Q: What does DFT-HSE06 give for a neutral vacant carbon site (site 2 of 2) in ordered Ta2.5Nb1.5CN (No. 156) (48-atom simulation cell)?
A: The electronic DOS in a window of about ±0.4 eV centered on the Fermi energy is 0.347 states/eV per atom.